With DD-PBE0 on r²SCAN geometries, we obtain for an added Ga atom in a-La₂O₃ (charge +3, mean over cells) (remark: not checked against measurements; a learned potential made the glass) a barrier to diffuse 10 Å from its lowest-energy site of 3.36 eV. Calculations on an added In atom in a-Ga₂O₃ (charge +3, mean over cells) with DFT (r2SCAN) (remark: not checked against measurements; a learned potential made the glass) yield a barrier to diffuse 10 Å from its lowest-energy site of 2.93 eV. Calculations on an added Mo atom in a-Ta₃N₅ (charge 0, mean over cells) with HSE06 on r²SCAN geometries (remark: not checked against measurements; a learned potential made the glass; charge or spin leaves the guest in some cells; a saddle is unconfirmed) yield a barrier to diffuse 10 Å from its lowest-energy site of 3.66 eV. With HSE06 on r²SCAN geometries, we obtain for an added Co atom in a-ZrO₂ (charge +2, mean over cells) (remark: not checked against measurements; a learned potential made the glass; a lower path may be missing) a barrier to diffuse 10 Å from its lowest-energy site of 2.91 eV. Calculations on an added Co atom in a-Zr₂Al₂O₇ (charge 0, mean over cells) with DFT (r2SCAN) (remark: not checked against measurements; a learned potential made the glass; charge or spin leaves the guest in some cells; a lower path may be missing) yield a barrier to diffuse 10 Å from its lowest-energy site of 1.91 eV. Calculations on an added Co atom in a-Sc₂O₃ (charge 0, mean over cells) with r²SCAN+rVV10 on r²SCAN geometries (remark: not checked against measurements; a learned potential made the glass; a lower path may be missing) yield a barrier to diffuse 10 Å from its lowest-energy site of 1.74 eV. Calculations on an additional Co atom in phosphosilicate glass (PSG) containing one P atom for every eight Si atoms (charge 0, mean over cells) with PBEsol on r²SCAN geometries (remark: not checked against measurements; the glass is a bond-switching model; a lower path may be missing) yield a barrier to diffuse 10 Å from its lowest-energy site of 2.08 eV. Calculations on an added Rh atom in a-Al₂SiO₅ (charge +1, mean over cells) with HSE06 on r²SCAN geometries (remark: not checked against measurements; a learned potential made the glass; an electronic state is unsure) yield a barrier to diffuse 10 Å from its lowest-energy site of 1.68 eV. With HSE06 on r²SCAN geometries, we obtain for an extra Mo atom in amorphous Hf2Si2O5N2 (charge +2, mean over cells) (remark: not checked against measurements; a learned potential made the glass) a barrier to diffuse 10 Å from its lowest-energy site of 3.54 eV. With DD-PBE0 on r²SCAN geometries, we obtain for an added Mg atom in a-SrTiO₃ (charge +2, mean over cells) (remark: not checked against measurements; a learned potential made the glass) a barrier to diffuse 10 Å from its lowest-energy site of 2.11 eV. Calculations on an extra Rh atom in amorphous Zr2Al2O7 (charge 0, mean over cells) with PBEsol on r²SCAN geometries (remark: not checked against measurements; a learned potential made the glass) yield a barrier to diffuse 10 Å from its lowest-energy site of 1.56 eV. With DFT (r2SCAN), we obtain for an isolated Co atom dissolved in low-density a-SiO₂ (charge +1, mean over cells) (remark: not checked against measurements; the glass is a bond-switching model) a barrier to diffuse 10 Å from its lowest-energy site of 0.68 eV. Calculations on an added La atom in a-SrTiO₃ (charge +3, mean over cells) with r²SCAN+rVV10 on r²SCAN geometries (remark: not checked against measurements; a learned potential made the glass; a lower path may be missing) yield a barrier to diffuse 10 Å from its lowest-energy site of 4.51 eV. Calculations on an added Mo atom in a-ZnSnO₃ (charge +5, mean over cells) with HSE06 on r²SCAN geometries (remark: not checked against measurements; a learned potential made the glass; charge or spin leaves the guest in some cells; an electronic state is unsure; a saddle is unconfirmed; a lower path may be missing) yield a barrier to diffuse 10 Å from its lowest-energy site of 8.04 eV. Calculations on an added Ni atom in a-Al₃O₃N (charge +1, mean over cells) with PBEsol on r²SCAN geometries (remark: not checked against measurements; a learned potential made the glass; a lower path may be missing; the glass settles at the lowest site, which raises the barrier) yield a barrier to diffuse 10 Å from its lowest-energy site of 1.90 eV. With DFT (r2SCAN), we obtain for an added Ni atom in a-GeO₂ (charge 0, mean over cells) (remark: not checked against measurements; a learned potential made the glass; charge or spin leaves the guest in some cells; an electronic state is unsure) a barrier to diffuse 10 Å from its lowest-energy site of 2.39 eV.